Calculated properties

At the harmonic transition-state theory on rev-vdW-DF2 level, the reaction RuF5* → RuF4* + F* on Al/Ru-terminated RuAl(110) (remark: this method missed its lab check on barriers; it probably has a faster way to split; further bonds break past the saddle) shows a 200 °C forward rate constant, log10(k/s⁻¹) of 12.6, a 300 °C forward rate constant, log10(k/s⁻¹) of 12.7, a 400 °C forward rate constant, log10(k/s⁻¹) of 12.9, a log10 kb (s⁻¹ per site, unit coverages) at 300 °C of 3.6 and a log10 of the reactive sticking probability at 300 °C of 0.0.

At the harmonic transition-state theory on rev-vdW-DF2 level, CH3CH2I* → CH3CHI* + H* on Rh(111) precovered with 9.9 CO/nm² (1.01 nm² cell) (remark: this method missed its lab check on clean surfaces' barriers) shows a 200 °C forward rate constant, log10(k/s⁻¹) of 0.1, a 300 °C forward rate constant, log10(k/s⁻¹) of 2.1, a 400 °C forward rate constant, log10(k/s⁻¹) of 3.6 and a log10 of the reactive sticking coefficient at 300 °C, neglecting site blocking by the layer of -7.5.

According to harmonic transition-state theory on rev-vdW-DF2, the surface reaction (CH3)2NNH2* → N(CH3)2* + NH2* on Ru(0001) precovered with 1.9 (Cp)/nm² (1.59 nm² cell) (remark: this method missed its lab check on clean surfaces' barriers; may be too fast, as any rise to the separated fragments isn't counted) has a 200 °C forward rate constant, log10(k/s⁻¹) of 9.8, a 300 °C forward rate constant, log10(k/s⁻¹) of 10.4 and a 400 °C forward rate constant, log10(k/s⁻¹) of 10.8.

At the harmonic transition-state theory on optB88-vdW//rev-vdW-DF2 level, the reaction H2* → 2 H* on Si-terminated IrSi(011) (axes b < a < c) precovered with 15.3 Si per nm² (1.57 nm² cell) (remark: the same calculation in rev-vdW-DF2 missed its lab check on clean surfaces' barriers; a stray imaginary mode, so a lower structure may lie near; the layer is metastable) shows a 200 °C forward rate constant, log10(k/s⁻¹) of 3.7, a 300 °C forward rate constant, log10(k/s⁻¹) of 4.6 and a 400 °C forward rate constant, log10(k/s⁻¹) of 5.3.

At the harmonic transition-state theory on RPBE//rev-vdW-DF2 level, the reaction CoH(PF3)3* → CoH(PF3)2* + PF3* on Co/Si-terminated CoSi2(110) shows a 200 °C forward rate constant, log10(k/s⁻¹) of 6.9, a 300 °C forward rate constant, log10(k/s⁻¹) of 8.0, a 400 °C forward rate constant, log10(k/s⁻¹) of 8.8 and a log10 kb (s⁻¹ per site, unit coverages) at 300 °C of 0.2.

At the harmonic transition-state theory on optB88-vdW//rev-vdW-DF2 level, MoF6* → MoF5* + F* on Mo(110) precovered with 10.7 CO/nm² (1.12 nm² cell) (remark: the same calculation in rev-vdW-DF2 missed its lab check on clean surfaces' barriers; may be too fast, as any rise to the separated fragments isn't counted) shows a 200 °C forward rate constant, log10(k/s⁻¹) of 9.0, a 300 °C forward rate constant, log10(k/s⁻¹) of 9.5 and a 400 °C forward rate constant, log10(k/s⁻¹) of 9.9.

According to harmonic transition-state theory on optB88-vdW//rev-vdW-DF2, cyclo[CH(SiH3)CHCHCHCH]* -> (Cp)* + SiH3* on Si-terminated Mo5Si3(110) (remark: the same calculation in rev-vdW-DF2 missed its lab check on barriers; it probably has a faster way to split) has a 200 °C forward rate constant, log10(k/s⁻¹) of 1.9, a 300 °C forward rate constant, log10(k/s⁻¹) of 4.0, a 400 °C forward rate constant, log10(k/s⁻¹) of 5.5, a log10 kb (s⁻¹ per site, unit coverages) at 300 °C of -0.1 and a log10 of the reactive sticking probability at 300 °C of -1.2.

At the harmonic transition-state theory on rev-vdW-DF2 level, the reaction AlHF2* → AlF2* + H* on Pt(111) (remark: this method missed its lab check on barriers; the saddle is mainly another motion than the bond's breaking) shows a 200 °C forward rate constant, log10(k/s⁻¹) of 12.6, a 300 °C forward rate constant, log10(k/s⁻¹) of 12.6, a 400 °C forward rate constant, log10(k/s⁻¹) of 12.7, a log10 kb (s⁻¹ per site, unit coverages) at 300 °C of -1.9 and a log10 of the reactive sticking probability at 300 °C of 0.0.

At the harmonic transition-state theory on rev-vdW-DF2 level, the reaction Ni(tmeda)Cl2* + Al(N(CH3)2)2* → Ni(tmeda)Cl* + Al(N(CH3)2)2Cl* on Al-terminated NiAl(100) (tmeda: tetramethylethylenediamine) (remark: this method missed its lab check on barriers; the barrier may be far too high, as the path may not begin at the reactant's lowest pose) shows a lg(kf/s⁻¹) at 200 °C, site-normalised, unit coverages of 0.1, a lg(kf/s⁻¹) at 300 °C, site-normalised, unit coverages of 2.5, a lg(kf/s⁻¹) at 400 °C, site-normalised, unit coverages of 4.2 and a log10 kb (s⁻¹ per site, unit coverages) at 300 °C of -1.3.

At the harmonic transition-state theory on r2SCAN+rVV10//rev-vdW-DF2 level, scission of Al(CH3)ClI* into AlClI* and CH3* on Al-terminated ZrAl3 (110) in the D0₂₃ (ZrAl3-type) structure (remark: the same calculation in rev-vdW-DF2 missed its lab check on barriers) shows a 200 °C forward rate constant, log10(k/s⁻¹) of 9.8, a 300 °C forward rate constant, log10(k/s⁻¹) of 10.2, a 400 °C forward rate constant, log10(k/s⁻¹) of 10.5, a log10 kb (s⁻¹ per site, unit coverages) at 300 °C of 12.0 and a log10 of the reactive sticking probability at 300 °C of 0.0.

At the harmonic transition-state theory on rev-vdW-DF2 level, the reaction Cu(hfac)(cod)* → Cu(cyclo[CCH2CH2CHCHCH2CH2CH])(hfac)* + H* on Al-terminated θ-CuAl2(001) precovered with 1.6 hfac per nm² (1.83 nm² cell, cod: 1,5-cyclooctadiene, hfac: hexafluoroacetylacetonate) (remark: this method missed its lab check on clean surfaces' barriers; the surface itself rearranges; the layer rearranges into a higher form than its reference, and a lower one may exist; an adsorbed state may be short-lived; it may split as it lands; the barrier may be far too high, as the path may not begin at the reactant's lowest pose; may be too fast, as any rise to the separated fragments isn't counted) shows a 200 °C forward rate constant, log10(k/s⁻¹) of -3.8, a 300 °C forward rate constant, log10(k/s⁻¹) of -1.0 and a 400 °C forward rate constant, log10(k/s⁻¹) of 1.0.

At the harmonic transition-state theory on rev-vdW-DF2 level, the reaction Ni(Me-amd)2* → Ni(CH3NC(CH3)NCH2)(Me-amd)* + H* on Ni/Si-terminated NiSi(111) precovered with 2.6 H per nm² (1.54 nm² cell, Me-amd: N,N'-dimethylacetamidinate) (remark: this method missed its lab check on clean surfaces' barriers; may be too fast, as any rise to the separated fragments isn't counted) shows a 200 °C forward rate constant, log10(k/s⁻¹) of 3.4, a 300 °C forward rate constant, log10(k/s⁻¹) of 5.1, a 400 °C forward rate constant, log10(k/s⁻¹) of 6.3 and a log10 of the reactive sticking coefficient at 300 °C, neglecting site blocking by the layer of 0.0.